With DFT (r2SCAN), we obtain for a free-standing 0.47 nm diameter [0001] nanowire of TaSi2 in P6222 (8 atoms per repeat, as Ta3Si5, in a competing spin state with moments of up to 0.04 μB that sum to 0.11 μB) (remark: not checked against measurements; very sensitive to the Fermi level; another spin state competes) a ballistic conductance per unit cross-sectional area along the wire at 300 K of 0.760 ×10¹⁵ S/m².